## the reaction IrCl(CO)3* → IrCl(CO)2* + CO* on Ir(111) precovered with 5.8 NH per nm², 1.03 nm² cell
RPBE//rev-vdW-DF2 results
remark: a bond is so stretched that an adsorbate may be little more than its pieces; the layer rearranges into a higher form than its reference, and a lower one may exist
energy barrier for the surface reaction from the adsorbed initial state: 0.55 eV

## an extra Pd atom in amorphous Si3N4, charge +2, Fermi level at mid-gap, mean over cells' lowest sites
HSE06 on r²SCAN geometries results
remark: not checked against measurements; a learned potential made the glass; the guest binds to a flaw of the glass in some cells; the glass settled further in some cells
formation energy with μ_Pd set to the energy of an isolated Pd atom: -0.16 eV

## pristine (0001) surface of hexagonal La2O3, ordered monolayer of the carboxylic acid C7H6O2 (R-COOH → RCOO* + H*, R = phenyl, H* on a surface anion), molecules packed at 4.99 per nm², 2 to a cell
rev-vdW-DF2 results
remark: this kind of calculation missed its lab check; includes a rearrangement of the surface
d_SAM (top uncoated-surface atom to top adsorbate atom, excl. H): 6.1 Å

## Ta at the Σ9 (114)[1-10] symmetric tilt grain boundary in fcc Rh, on Rh sites, solute coverage 0.82 atoms/nm²
DFT-r2SCAN results
d_min(Ta-Rh): 2.63 Å
Ta solute Bader net charge: 1.62 e
dilation normal to the GB plane relative to the clean GB: 0.02 Å

## monoclinic HfO2 (P21/c), Nb on Hf's site next to interstitial F, charge -2, spin 1, about C1 symmetry, nucleus: Nb with 7 O at 2.07 to 2.33 Å, part of the defect and with the most spin
r²SCAN on HSE06 geometries results
remark: not checked against measurements
eQV_zz/h of the ⁹³Nb nucleus: -58.0 MHz

## amorphous In-Zn oxide (In:Zn = 1:3), O atom (bonded to 1 In and 3 Zn at 1.97 to 2.17 Å), defect-free, quenched sample 7
LAK on r²SCAN geometries results
remark: such values missed their lab check; a learned potential made the glass
¹⁷O QCC (C_Q): -3.62 MHz

## amorphous Si3N4 with one added Pt atom, Fermi level at the middle of the band gap
HSE06 on r²SCAN geometries results
remark: not checked against measurements; a learned potential made the glass; the guest binds to a flaw of the glass in some cells
energetically favored charge state: 0.00 e

## formation of Mo(NH3)(PF3)2* and PF3* from Mo(NH3)(PF3)3* on the Mo/N-terminated (001) facet of β-phase Mo2N
RPBE//rev-vdW-DF2 results
remark: this method puts whole depositions too far uphill
energy of reaction with all species adsorbed separately: -0.02 eV

## Zn on Hf's site near the interface of amorphous HfO2 on amorphous InGaZn4O7, 1.9 Å into the amorphous HfO2 from interface 2, at a site bonded to 8 O
HISS results
remark: one site in one model; a metastable level in HSE06; involves a charge at which the stack's own anions bond to each other; not converged with the cell's size; a charge may be bound only by the small cell; the same calculation in HSE06 missed its lab check
thermodynamic charge-state transition energy (0/-1) measured from the valence band top of amorphous InGaZn4O7: 3.16 eV

## aluminum nitride, yttrium–gallium complex (Y_Al–Ga_Al), charge +1, spin 1/2, about C1 symmetry, nucleus: Al with 4 N at 1.85 to 1.90 Å, 5.23 Å from the atom with the most spin
DFT-HSE06 results
remark: the isotropic part lacks core polarization
²⁷Al Fermi contact coupling A_iso: 4.28 MHz
axial part b of the aluminum-27 hyperfine interaction (A∥ = A_iso + 2b): -0.17 MHz

## Zr-substituted GaN (P63mc, Ga-site dopant fraction 6.25%, dopant concentration 2.7×10²¹ cm⁻³), without spin-orbit coupling, periodic arrangement of neutral dopant atoms, undoped bulk r2SCAN cell dimensions
HSE06 on r²SCAN geometries results
remark: not checked against measurements; dopant states pin the Fermi level, so the carrier count is an estimate
shift of the valence band maximum on doping, referenced to the host atomic cores: -0.140 eV
Bloch character retained by the valence band edge: 85 %
zirconium character of the valence band edge: 0.3 %
conduction-band shift ΔEc relative to the undoped crystal, aligned at the host cores: -0.201 eV
remaining spectral weight at the bottom of the conduction band: 95 %
percentage contribution of zirconium to the conduction band minimum (CBM): 0.9 %

## tetragonal TiAlN2 (I41/amd, No. 141), iodine trapped by the nitrogen vacancy, I with 3 Al + 3 Ti + 10 N neighbours
DFT-r2SCAN results
energy quantum of the softest of the three localised iodine vibrations with the host held fixed: 27 meV
second-lowest of the three local vibrational mode energies of I (host atoms fixed): 31 meV
highest vibrational mode energy ħω of I (host atoms fixed): 34 meV

## third transition state in the aqueous cleavage of the Si-Si bond of Si(OH)3-Si(SiH3)(GeH3)2 (a cluster model of SiGe) by water, 3 further explicit waters, in pure water, associative path; at this point: H transfer
B3LYP-D4/C-PCM results
interatomic distance r(Si-Si) for the bond to the departing group: 4.575 Å
imaginary frequency (absolute value): 832 cm-1

## H at the Σ7 (321)[-111] symmetric tilt grain boundary in bcc W, one solute atom per 0.94 nm²
DFT-r2SCAN results
remark: only its sign was checked against measurements
Rice-Wang change in cleavage work per impurity atom (negative when embrittling), impurity left in place on cleavage: -0.62 eV
ΔW_sep per unit area, no solute redistribution after cleavage: -0.11 J/m^2

## amorphous In-Ga-Zn oxide (In:Ga:Zn = 1:1:2), Zn atom (bonded to 4 O; 2.55 Å from the defect) at interstitial H (charge -1; as a hydroxyl; nearest metals Zn at 2.5 Å, Zn at 2.6 Å, Ga at 2.7 Å, In at 2.9 Å and Zn at 3.0 Å)
LAK on r²SCAN geometries results
remark: such values missed their lab check; a learned potential made the glass; metals trap two of the electrons, and in HSE06 such forms are almost never as stable as charge +1; includes a lasting rearrangement of the glass
nuclear quadrupole coupling constant C_Q of ⁶⁷Zn: 19.0 MHz

## thermal ALD of Mo on the Mo(110) surface from alternating pulses of MoO2F2 and 1,3-cyclohexadiene (CHD), doses: 10 Pa for 2 s then 100 Pa for 10 s, with 5 s purges, chd: 1,3-cyclohexadiene
a mean-field microkinetic model on optB88-vdW//rev-vdW-DF2 (worse than guessing on published processes) results
remark: this model missed its lab check; saturation is unsure, as dense layers rebuild the surface; no growth of Mo, with solid MoO2 favoured; that may be false, as this functional puts deposition too far uphill
net Mo deposition per ALD cycle at 200 °C: 0.00 atoms/nm²

## thermal (non-plasma) ALD of Ni onto Ni(111) with sequential Ni(tmeda)Cl2 and B2H6 exposures, Ni(tmeda)Cl2 first, doses: 10 Pa for 2 s then 100 Pa for 10 s, with 5 s purges, tmeda: tetramethylethylenediamine
a mean-field microkinetic model on optB88-vdW//rev-vdW-DF2 (worse than guessing on published processes) results
remark: this model missed its lab check; the model has no sink for the precursor's carbon, so any that stays limits growth; saturation is unsure, as dense layers rebuild the surface; self-limited growth, with solid C favoured
net Ni deposition per ALD cycle at 300 °C: 6.0 atoms/nm²

## the gas-phase dissociation MgCp(vinyl) → MgCp + C2H3
B2GP-PLYP-D3(BJ)//ωB97X-D3(BJ) results
remark: not checked against measurements
bond strength (BDE, 0 K): 3.07 eV

## amorphous InGaZnO4 with 6.9 OH per nm², band of the rock of CH3 bonded to C (mixed with the skeletal bend at Al bonded to C and three O; the 4th highest in wavenumber of 4 such; one mode per cell) at the reacting site before the step O-AlMe(OiPr)* + H2O → O-Al(OH)(OiPr)* + CH4 (earlier: AlMe2(OiPr) monomer binds at O-H and loses Me as CH4), 1.2 nm² cell
DFT-PBEsol results
remark: not checked against measurements; one small patch, and a learned potential made the glass; rough, from few k-points
IIR per cell (in-plane, x + y): 84 km/mol

## bare Ru(0001), band of the C-C stretch of CH3 bonded to C (mixed with the rock of CH3 bonded to C; the highest in wavenumber of 4 such; 2 modes per cell) at the reacting site after the step SiH3(NiPr2) → SiH3* + NiPr2*, 1.0 nm² cell
rev-vdW-DF2 results
remark: such values missed their lab check in r2SCAN+rVV10; the product may have lower forms
harmonic vibrational frequency (intensity-weighted average): 1081 cm-1

## NbN (P-6m2), C migration by the interstitial mechanism, at rest C takes a site of N and pushes that atom out
RPBE on rescaled r²SCAN geometries results
remark: not checked against measurements
Em (3D diffusion, without ZPE): 2.81 eV
activation energy for three-dimensional migration including r2SCAN zero-point energy: 2.77 eV

## quartz (silica) (P3221, No. 154), zirconium–sulfur complex (Zr_Si–S_O), charge +3, spin 1/2, about C1 symmetry, nucleus: O with 1 S at 1.58 Å and 1 Si at 1.74 Å, 1.58 Å from the atom with the most spin
DFT-HSE06 results
oxygen-17 hyperfine interaction tensor eigenvalue closest to zero: 9.60 MHz
¹⁷O HFC principal value Aii (second largest in magnitude): 10.4 MHz
largest-magnitude principal value of the ¹⁷O hyperfine tensor: -82.4 MHz
A_iso^core(¹⁷O): 25.4 MHz

## atomic H adsorbed on Co/Si-terminated CoSi(100) precovered with 2.6 acac per nm², 1.56 nm² cell, acac: acetylacetonate
optB88-vdW//rev-vdW-DF2 results
remark: the same calculation in rev-vdW-DF2 missed its lab check on clean surfaces; the clean surface's cell may differ in width
change in adsorption energy relative to the clean surface (positive = weaker binding): 0.10 eV

## gaseous C2F5, name: pentafluoroethyl radical
binary-encounter-Bethe (BEB) theory on G0W0 levels//ωB97X-D3(BJ) results
remark: not checked against measurements
k_ion (Maxwellian electrons, kBT = 2 eV): 3e-17 m³/s
k_ion (Maxwellian electrons, kBT = 3 eV): 3.7e-16 m³/s
k_ion (Maxwellian electrons, kBT = 5 eV): 4e-15 m³/s
k_ion (Maxwellian electrons, kBT = 10 eV): 3.3e-14 m³/s